First-principles data

Formula; System; Functional; Remark; Result
CF₄ adsorbed on hydroxylated monoclinic HfO₂(001) with 7.6 × 10¹⁴ bridging OH per cm²; non-dissociative adsorption, θ = 0.95 nm⁻²; r2SCAN+rVV10; not checked against measurements; adsorption energy E_ads (negative = exothermic) -0.32 eV
chd adsorbed on Ru(0001) precovered with 11.8 F per nm²; 1.02 nm² cell, chd: 1,3-cyclohexadiene; rev-vdW-DF2; "this method missed its lab check on clean surfaces; includes a transfer of charge that depends on the cell, and is probably overstated"; E_ads (negative if bound) -1.14 eV
AlH(CH₃)₂/Al₃Ta(110) (Al termination, CH₃O precoverage 8.6 nm⁻²); A = 1.4 nm²; r2SCAN+rVV10//rev-vdW-DF2; "the same calculation in rev-vdW-DF2 missed its lab check on clean surfaces; the surface itself rearranges; the layer rearranges into a higher form than its reference, and a lower one may exist; an adsorbed state may be short-lived; the layer has a lower arrangement that the search missed"; E_ads (negative if bound) -0.44 eV
RuCl2(CO)3 adsorbed on Ru/Si-terminated CsCl-type RuSi(110) precovered with 3.1 N(CH3)2 per nm²; A = 0.97 nm²; optB88-vdW//rev-vdW-DF2; "the same calculation in rev-vdW-DF2 missed its lab check on clean surfaces; the surface itself rearranges"; "E_ads (negative if bound) -3.24 eV; adsorption energy relative to that on the clean surface (positive = destabilized) -0.14 eV"
MoCp2Cl2 adsorbed on Mo(110) precovered with 6.8 Cl per nm²; A = 1.75 nm²; RPBE//rev-vdW-DF2; "the same calculation in rev-vdW-DF2 missed its lab check on clean surfaces; an adsorbed state may be short-lived"; E_ads (negative if bound) 0.67 eV
MoO₂Cl₂ adsorbed on zinc-blende ZnS(110) with a H₂S layer of one per top Zn, 1/3 split into SH and H; non-dissociative adsorption, θ = 0.82 nm⁻²; rev-vdW-DF2//r2SCAN+rVV10; not checked against measurements; adsorption energy E_ads (negative = exothermic) -0.72 eV
SiH₄_ad on the NiSi(111) facet terminated by both Ni and Si and already bearing CO at a surface density of 8.6 nm⁻²; A = 1.16 nm²; r2SCAN+rVV10//rev-vdW-DF2; "the same calculation in rev-vdW-DF2 missed its lab check on clean surfaces; the surface itself rearranges"; "E_ads (negative if bound) -0.28 eV; adsorption energy relative to that on the clean surface (positive = destabilized) 0.01 eV"
IrCl(CO)₃ on the (111) surface of iridium precovered with 11.6 aluminum atoms per nm²; A = 1.03 nm²; rev-vdW-DF2; "this method missed its lab check on clean surfaces; the surface itself rearranges; an adsorbed state may be short-lived; it may split as it lands; the search may have missed a lower arrangement of the layer"; "E_ads (negative if bound) -1.98 eV; adsorption energy relative to that on the clean surface (positive = destabilized) 1.35 eV"
HCN/Si-terminated NbSi₂(101̄2) with an Cl precoverage of 3.9 nm⁻²; A = 1.53 nm²; rev-vdW-DF2; this method missed its lab check on clean surfaces; "E_ads (negative if bound) -2.14 eV; adsorption energy relative to that on the clean surface (positive = destabilized) 0.04 eV"
NF₃/Si₀.₅Ge₀.₅(100) with OH bonded to the dimer Si and H bonded to the dimer Ge, alternating from side to side along the row; non-dissociative adsorption, θ = 0.82 nm⁻²; HSE06-D3//r2SCAN+rVV10; "not checked against measurements; one random arrangement of the alloy; at best metastable, as a reacted form is lower in r2SCAN+rVV10"; adsorption energy E_ads (negative = exothermic) -0.13 eV
HCl on the (211) surface of rhodium precovered with 5.6 chlorine atoms per nm²; A = 1.07 nm²; rev-vdW-DF2; this method missed its lab check on clean surfaces; E_ads (negative if bound) -0.51 eV
Ru(EtCp)2 adsorbed on hydroxylated hexagonal La2O3(0001), with 10.0 OH per nm²; non-dissociative adsorption, θ = 0.83 nm⁻²; ωB97M-V//r2SCAN+rVV10; "not checked against measurements; one of several forms of this termination; the surface is metastable, as it has a lower form"; adsorption energy E_ads (negative = exothermic) -1.08 eV
AlCl3 adsorbed on Al-terminated θ-CuAl2(001) precovered with 1.1 iPr-amd per nm²; 1.83 nm² cell, iPr-amd: N,N'-diisopropylacetamidinate; r2SCAN+rVV10//rev-vdW-DF2; the same calculation in rev-vdW-DF2 missed its lab check on clean surfaces; E_ads (negative if bound) -2.09 eV
Si2H6 adsorbed on Co/Si-terminated CoSi(100) precovered with 0.6 iPr-dad per nm²; 1.56 nm² cell, iPr-dad: 1,4-diisopropyl-1,4-diazabutadiene; r2SCAN+rVV10//rev-vdW-DF2; "the same calculation in rev-vdW-DF2 missed its lab check on clean surfaces; it may split as it lands; the slab's lower magnetic state isn't used"; E_ads (negative if bound) -2.73 eV
SiH2(NEt2)2 adsorbed on bare GaN(10-10); non-dissociative adsorption, θ = 0.55 nm⁻²; HSE06-D3//r2SCAN+rVV10; "not checked against measurements; partly dissociated, with a bond stretched by over 18%"; adsorption energy E_ads (negative = exothermic) -4.07 eV
SiMe3Cl adsorbed on Si(111), with one F on each top Si atom; non-dissociative adsorption, θ = 0.87 nm⁻²; RPBE-D3//r2SCAN+rVV10; "not checked against measurements; an idealized termination"; adsorption energy E_ads (negative = exothermic) -0.24 eV
N₂ adsorbed on Ge(100)-(2×1) with one OH and one H per dimer, all OH on the same side of the row; non-dissociative adsorption, θ = 0.78 nm⁻²; RPBE-D3//r2SCAN+rVV10; not checked against measurements; adsorption energy E_ads (negative = exothermic) -0.14 eV
Co(iPr-dad)2 adsorbed on Si-terminated CoSi2(111) precovered with 2.0 N(CH3)2 per nm²; 1.49 nm² cell, iPr-dad: 1,4-diisopropyl-1,4-diazabutadiene; rev-vdW-DF2; this method missed its lab check on clean surfaces; "E_ads (negative if bound) -1.12 eV; adsorption energy relative to that on the clean surface (positive = destabilized) 0.38 eV"
CO on fluorinated MgO(111) exposing 13.1 bridging F per 100 Å²; non-dissociative adsorption, θ = 1.09 nm⁻²; rev-vdW-DF2//r2SCAN+rVV10; not checked against measurements; adsorption energy E_ads (negative = exothermic) -0.08 eV
MoO₂Cl₂/Si-terminated Mo₃Si(110) with an H precoverage of 14.8 nm⁻²; A = 1.35 nm²; r2SCAN+rVV10//rev-vdW-DF2; "the same calculation in rev-vdW-DF2 missed its lab check on clean surfaces; the layer rearranges into a higher form than its reference, and a lower one may exist; an adsorbed state may be short-lived"; E_ads (negative if bound) -2.95 eV
PH₃ on a graphite(0001) slab; non-dissociative adsorption, θ = 0.77 nm⁻²; r2SCAN+rVV10; not checked against measurements; adsorption energy E_ads (negative = exothermic) -0.20 eV
O₂ on the (101) surface of α-cristobalite SiO₂ carrying 4.9 Cl atoms per nm²; non-dissociative adsorption, θ = 0.61 nm⁻²; rev-vdW-DF2//r2SCAN+rVV10; not checked against measurements; adsorption energy E_ads (negative = exothermic) -0.10 eV
AlH₂I adsorbed on the Al-terminated NiAl(100) surface; -; RPBE//rev-vdW-DF2; the same calculation in rev-vdW-DF2 missed its lab check; "E_ads (negative if bound) -2.10 eV; formation energy relative to Al(s), HI(g) and H₂(g) -2.22 eV"
SiH₂Cl₂ adsorbed on the silicon-terminated (112) face of tetragonal WSi₂ already covered with 14.5 oxygen atoms per square nanometer; A = 1.24 nm²; r2SCAN+rVV10//rev-vdW-DF2; "the same calculation in rev-vdW-DF2 missed its lab check on clean surfaces; the surface itself rearranges; it may split as it lands; the layer has a lower arrangement that the search missed; may include a further rebuilding of the surface"; "E_ads (negative if bound) -0.51 eV; adsorption energy relative to that on the clean surface (positive = destabilized) -0.11 eV"
CH₃CH(CH₃)CH(CH₃)CH₃ adsorbate on the Al/Ru-terminated RuAl(110) facet; -; r2SCAN+rVV10//rev-vdW-DF2; "the same calculation in rev-vdW-DF2 missed its lab check; the slab's lower magnetic state isn't used"; "E_ads (negative if bound) -0.89 eV; E_f (vs. CH₄(g), H₂(g)) 2.70 eV"
Si₂Cl₆ adsorbed on hydroxylated β-Ga₂O₃(010) with 5.8 terminal OH and 5.8 bridging OH per nm²; non-dissociative adsorption, θ = 0.73 nm⁻²; RPBE-D3//r2SCAN+rVV10; "not checked against measurements; partly dissociated, with a bond stretched by over 18%; at best metastable, as a reacted form is lower in r2SCAN+rVV10; a bond of the surface opens"; adsorption energy E_ads (negative = exothermic) -0.83 eV
H₂_ad on the RhAl(110) facet terminated by both Al and Rh in the presence of 15.8 preadsorbed aluminum atoms per nm²; A = 1.01 nm²; RPBE//rev-vdW-DF2; the same calculation in rev-vdW-DF2 missed its lab check on clean surfaces; E_ads (negative if bound) 0.02 eV
adsorbed (CH3)3Ga on a bare InAs(110) surface; non-dissociative adsorption, θ = 0.64 nm⁻²; rev-vdW-DF2//r2SCAN+rVV10; the same calculation in r2SCAN+rVV10 missed its lab check; adsorption energy E_ads (negative = exothermic) -0.82 eV
H₂ adsorbate on delta-Ni₂Si(100) indexed with b < a < c, Ni termination, precovered with Si at 13.4 nm⁻²; A = 1.05 nm²; r2SCAN+rVV10//rev-vdW-DF2; the same calculation in rev-vdW-DF2 missed its lab check on clean surfaces; E_ads (negative if bound) -0.08 eV
H2O2 adsorbed on fluorinated rutile SnO2(110), with 4.7 terminal F and 4.7 bridging F per nm²; coverage 0.78 per nm², intact; RPBE-D3//r2SCAN+rVV10; "not checked against measurements; the gap nearly closes, so it's sensitive to the cell and method; depends on the slab's thickness"; adsorption energy E_ads (negative = exothermic) -0.52 eV